DFT results

crystal	symmetry	system	method	result
YThSi2	Cmcm	(021) surface	RPBE	adsorption energy of atomic nitrogen at the GGA-RPBE level -1.30 eV
monoclinic Ir23La6Nd4	C2/m, monoclinic	(2 0 1) slab, slab: large	RPBE	adsorption energy of atomic nitrogen at the GGA-RPBE level -0.96 eV; adsorption energy of atomic oxygen at the GGA-RPBE level -0.72 eV; nitrogen adsorption energy minus oxygen adsorption energy calculated with the RPBE functional -0.24 eV
cubic In4Mg4Ni4Rh3Ru	P-43m, cubic	(1 1 0) slab	RPBE	adsorption energy of atomic nitrogen at the GGA-RPBE level -0.70 eV; adsorption energy of atomic oxygen at the GGA-RPBE level -0.41 eV; nitrogen adsorption energy minus oxygen adsorption energy calculated with the RPBE functional -0.29 eV
cubic Laves phase Zn2Zr	-	(1 1 1) slab	RPBE	adsorption energy of atomic nitrogen at the GGA-RPBE level -1.60 eV
triclinic La22OTe46ThY	P1, triclinic	(0 0 1) slab	RPBE	adsorption energy of atomic nitrogen at the GGA-RPBE level 0.89 eV
Sc6Ge2CSe3	C2/m	-	RPBE	adsorption energy of atomic nitrogen at the GGA-RPBE level -1.05 eV
orthorhombic FeMoP	Pnma, orthorhombic	(2 1 0) slab	RPBE	adsorption energy of atomic nitrogen at the GGA-RPBE level -0.69 eV
tetragonal Ga4ScV	I-4m2, tetragonal	(1 1 6) slab	RPBE	adsorption energy of atomic nitrogen at the GGA-RPBE level -1.00 eV